Task: estimate the PBEsol ΔSCF on r²SCAN+rVV10 geometries result for a surface Co atom (bonded to 9 Co, and to 2 C of the adsorbate; 0.1 Å above the adsorbate-free surface's top heavy atom) beside intact adsorbed C2H4 on bare Co(0001) (coverage 1.19 per nm²) (remark: about the mean of a spin-split line).
Answer: Co 2p3/2 relative binding energy (substrate line set to zero) 0.01 eV